Within r2SCAN+rVV10, a sheet of Bi2SSe2 (R3m) (2 layers) (remark: doubtful) is found to have an ionization energy of 6.4 eV.

Within DFT (PBEsol), the SrGeN<sub>2</sub> (110) surface (I-42d) (4.0-Å-thick slab) is found to have an ionization energy of 3.9 eV.

The (10-10) surface of Li4BaBi2 (R-3m) (7.0 Å film) was studied in hybrid DFT (HSE06) (remark: doubtful: the cells may differ in a second way, such as a distortion that only some of them made, so their differences needn't come from the stated change), where its ionization energy equals 3.1 eV.

An atomically thin sheet of SrI<sub>2</sub> (R-3m) (number of layers: 3) was studied in r2SCAN+D3(BJ), where its ionization energy equals 7.0 eV.

the ordered Si<sub>0.5</sub>Ge<sub>0.5</sub> (0001) surface (P-6m2) (6.4 Å thick hydrogen-passivated film) was studied in DFT (r2SCAN), where its ionization energy equals 4.7 eV.

the CdZn<sub>2</sub>SeTe<sub>2</sub> (100) surface (I-4m2) (8.6-Å-thick slab) was studied in DFT (r2SCAN), where its ionization energy equals 5.4 eV.

Within r2SCAN+D3(BJ), an atomically thin sheet of TiSnS<sub>3</sub>Se (Pm) (1 layer thick) (remark: doubtful) is found to have an ionization energy of 6.3 eV.

Within DFT (r2SCAN), the 2H-AlP (11-20) surface (7.7-Å-thick slab) is found to have an ionization energy of 6.1 eV.

the ordered Mg<sub>0.5</sub>Cd<sub>0.5</sub>Te (110) surface (Pmc2<sub>1</sub>) (15.8-Å-thick slab) was studied in DFT (r2SCAN), where its ionization energy equals 5.8 eV.

Within hybrid DFT (HSE06), the LiSrBi (100) surface (Pnma) (12.1-Å-thick slab) is found to have an ionization energy of 4.0 eV.

An atomically thin sheet of ordered HfS<sub>1.5</sub>Se<sub>0.5</sub> (P-3m1) (number of layers: 2) was studied in DFT (LDA), where its ionization energy equals 6.3 eV.

Within DFT (r2SCAN), the Cs<sub>2</sub>GeBr<sub>6</sub> (111) surface (Fm-3m) (12.3-Å-thick slab) is found to have an ionization energy of 6.3 eV.